crystal  space group  theory  result
BaLu2O4  Cmcm  PBEsol  formation energy per atom -3.32 eV/atom
ScInN2  R-3m  HSE06  calculated energy band gap 3.12 eV